With PBE+D3(BJ), we obtain for a two-dimensional (2D) nanosheet of niobium(IV) oxide (P6₃/mmc) (3 monolayers) an electronic DOS in a window of about ±0.2 eV centered on the Fermi energy of 0.726 states/eV per atom.